DFT results

According to GGA-PBEsol, Cu3Cd3P4 (P-43m) has a volume of 18.3 Å³/atom. At the PET-OMat-S (machine-learned potential) level, the Fe-Co-Ni-Pt compound Fe₆Co₄NiPt (C2/m) shows a volume of 12.0 Å³/atom. At the GGA-PBEsol level, Li₄TaBiNbVO₁₂ (R3) shows a volume of 10.4 Å³/atom. At the r2SCAN+D4 level, ordered Zn₀.₅Cd₀.₅O (P4/mmm) shows a volume of 11.5 Å³/atom.